At the WC level, NTa (P6̄m2) (remark: doubtful: it includes the strain energy of another functional's geometry) shows an energy relative to the P6̄2m phase of 12.96 meV/atom.
According to PET-MAD-S 1.6+D3(BJ) (machine-learned potential), BaI₂ (P3̄m1) has an energy relative to the P6̄2m phase of 105.7 meV/atom.
At the revPBE level, NaS (Pm3̄m) (remark: doubtful: it includes the strain energy of another functional's geometry) shows an energy relative to the P6̄2m phase of 399.8 meV/atom.
At the MACE-MPA-0 (machine-learned potential) level, RbO (P63/mmc) shows an energy relative to the P6̄2m phase of 46.81 meV/atom.
According to SevenNet-l3i5 (machine-learned potential), CoMnP (Pnma) has an energy relative to the P6̄2m phase of -40.01 meV/atom.